Calculated properties

DFT (r2SCAN) gives Yb3PbO (Pm-3m) a modulus of rigidity of 49 GPa and a Young's modulus of elasticity of 118 GPa.
DFT (r2SCAN) gives In3MgSc4 (I4/mmm) a formation energy of -0.5 eV atom⁻¹.
r²SCAN+rVV10 predicts that La3Mg7In4 (C2/m) has a formation energy of -0.4 eV atom⁻¹.
r²SCAN+rVV10 predicts that Tl4As2O7 (P-3m1) has a V/N of 18 Å³/atom.
DFT (r2SCAN) predicts that Ni2HfB2 (C2/c) has a formation energy of -0.6 eV atom⁻¹.
hybrid DFT (HSE06) gives La4Ge3 (I-43d) (remark: without scattering by electrons) a lattice contribution to the a-axis thermal conductivity at 300 K (HSE06 + BTE) of 2.03 W m⁻¹ K⁻¹, a HSE06 phonon thermal conductivity in the b direction at 300 K from Boltzmann transport theory of 2.03 W m⁻¹ K⁻¹, a lattice thermal conductivity along the c axis at 300 K (BTE, HSE06) of 2.03 W m⁻¹ K⁻¹, a Tr(κL)/3 of the isotope-pure crystal at 300 K from the phonon Boltzmann equation with HSE06 of 2.05 W m⁻¹ K⁻¹ and a BTE-calculated κ_latt in the direction of easiest heat flow at 300 K (DFT-HSE06) of 2.03 W m⁻¹ K⁻¹.
r²SCAN+rVV10 predicts that NdSiSe3 (P21/c) has a formation energy of -1.4 eV atom⁻¹.
r²SCAN+rVV10 gives Zr3AsTe3 (P21/m) a V/N of 26 Å³/atom.